First-principles data

Crystal & Case & Method & Remark & Quadrupole coupling C_Q of ⁷¹Ga [MHz] & Field-gradient asymmetry η \\
\hline
amorphous InGaZnO4 of low density (5.24 g/cm³) & Ga atom (bonded to 5 O at 1.85 to 2.05 Å), defect-free, quenched sample 1 & DFT (r2SCAN) & such values missed their lab check; a learned potential made the glass; the sign means little, as η is near 1 & 8.4 & 0.98 \\